Simulation summary

At the r²SCAN+rVV10 level, orthorhombic cobalt gallium niobium telluride CoGaNb4Te4 [Ibam] shows a volume of 23.6 A^3/atom.

According to r²SCAN, Ni2BeSi [P21] has a volume of 10.0 A^3/atom.

According to r²SCAN, cubic S3 Se3 Tm1 Y3 [I2_13] has a volume of 26.9 A^3/atom.

At the r²SCAN level, monoclinic Bi1 Cd2 Ge1 Na1 Sr1 [P2_1/m] shows a volume of 27.4 A^3/atom.